DFT results

According to GGA-PBEsol, trigonal Y₂GaAlN₄ (space group P3m1) has a volume of 14 Å³/atom.

According to WC, rhombohedral Mg₃HgS₂Se₂ (space group R3m) has a theoretical smallest direct gap of 1.077 eV.